Mg<sub>2</sub>GeSiN<sub>4</sub> in No. 7 by DFT-LDA → formation energy -1.21 eV per atom